Computed values

Formula, Space group, Case, Theory, Density of states N(E) averaged over approximately E_F ± 0.4 eV [states/eV per atom]
monoclinic C3 Ge1 Si3 Sn1, "Pm, No. 6", +0.75% uniaxial strain along [001], PW91, 0.090